Calculated properties

AcSc2LaO6 in Pmc21
functional: DFT-PBE
calculated direct gap E_g^dir: 3.90 eV

Suzuki-type CdNa6Cl8
functional: DFT (r2SCAN)
calculated direct gap E_g^dir: 4.87 eV